{"formula": "In₂S₃ bilayer of the α-In₂Se₃ type, fourfold side down over fourfold side up, going from AcBbA BcCaB to AcBbA CaAbC stacking by sliding", "case": "at -4% biaxial strain, sites lettered from the bottom, anions in capitals", "xc": "rev-vdW-DF2", "remark": "not checked against measurements; a layer's own planes slip at some shifts, so it may keep its form only by symmetry; this method probably binds layers somewhat too strongly; a change to the β form may be easier than sliding", "sliding barrier [meV per unit cell]": 15.12, "sliding barrier per area [meV/Å²]": 1.251}